Calculations on Sc2AlIn3N6 (Cm) with rev-vdW-DF2 (remark: doubtful: it includes the strain energy of another functional's geometry) yield an energy of mixing from ScInN2 and AlInN2 in the R3m structure of 0.944 meV/atom.